Computed values

CdLaCsSe3 in #63, constrained to the CsLaCdTe3 lattice by HSE06 -> calculated E_gap 2.78 eV
In2Au3 in #164, (10-10) biaxial strain, ε = +1.6% by HSE06 -> calculated E_gap 0.00 eV
SiF4 in #15 by HSE06+D3 -> calculated E_gap 10.26 eV
MgBaSeSO8 in #146, P = 7.5 GPa by HSE06 -> calculated E_gap 6.72 eV
Mn6GaGe in P-6m2 by LDA -> calculated E_gap 0.00 eV
C2H6Br5SeTa in Cmc21, on the lattice of C2H6Cl5SeTa by ωB97X -> calculated E_gap 7.50 eV
PbZn4SSe4 in I-4m2 by HSE06 -> calculated E_gap 1.64 eV
C15 Fe2La by HSE06 -> calculated E_gap 0.00 eV